Task: estimate the RPBE ΔSCF on r2SCAN+rVV10 geometries result for a surface W atom (bonded to 10 W, and to Br and Hf of the adsorbate; level with the adsorbate-free surface's top heavy atom; one of 4 alike) beside reacted HfBr4 (split into Br2Hf (on W) and 2 × Br (on W)) on bare W(110) surface (θ = 0.88 nm⁻²) (remark: its lab check passed, but had no case like this; other products may be lower).
Answer: core-level W 4f7/2 binding energy (from the Fermi level, calibrated to one measured line) 31.09 eV and core-level W 4f7/2 binding-energy shift (relative to the substrate's own line) -0.30 eV